When MgZn3Si4N8 in #1 is calculated with BLYP, the mh* (harmonic average over directions) is 1.221 m_0 and the enthalpy of mixing ΔH_mix from the Pna21 end members ZnSiN2 and MgSiN2 is -1.916 meV atom⁻¹. When Si3GeSn2 in #119 is calculated with GLLB-SC, the mh* (harmonic average over directions) is 0.118 m_0. When a 2D slab of BiSbTe3 in #12 (1L nanosheet) is calculated with PBE+D3(BJ), the mh* (harmonic average over directions) is 0.497 m_0. We ran TPSS on Sr2CaMgC4O12 in #6 (remark: doubtful) and found that its mh* (harmonic average over directions) is 2.863 m_0.